SrPtGe₃(001) in I4mm, top layer half a layer of Sr, then Pt; r2SCAN; work function φ: 2.02 eV
Ba₂BiSb₂(101) in Immm, top layer Bi, then Ba; r2SCAN+rVV10; work function φ: 3.20 eV
Y₂PdAl₈(001) in P4/mmm, top layer Al, then Y; r2SCAN; work function φ: 3.25 eV
Sc₂AlSi₂(100) in P4/mbm, top layer Si, then Sc; r2SCAN; work function φ: 3.98 eV
Y2Mn2Si2C in C2/m, (001) surface, ending in Si over Y; r2SCAN; work function φ: 3.62 eV
Ta3PdCu in I4mm, (101) surface, ending in Ta over Pd; r2SCAN; work function φ: 3.80 eV
Fe₃Al₁₃(112̄0) in R3c, top layer 2 Al, then Fe; r2SCAN; work function φ: 4.13 eV
Hf₂ZrPtAu₂Al₃(011) in Amm2, top layer Au, then Zr; r2SCAN; work function φ: 4.33 eV
η-carbide-type Ti₄Ni₂O(110), top layer Ni, then Ti₃Ni₂O; r2SCAN; work function φ: 3.96 eV
Fe₂TiGa(111) in Fm3̄m, top layer Fe, then Ga; r2SCAN; work function φ: 3.80 eV
Sc₃C(101̄1) in R3̄m, top layer half a layer of Sc, then Sc and C; r2SCAN; work function φ: 2.94 eV
ScMnRh₂(001) in P4/mmm, top layer 2 Rh, then ScMn; r2SCAN; work function φ: 4.23 eV